Computed values

Q: What does BSE on r²SCAN give for BaAgSeF [P4/nmm]?
A: The linear dichroism of the F K edge is 0.53 Mb and the depth of the F K edge's first peak under the conduction band by the Bethe-Salpeter equation is -0.6 eV.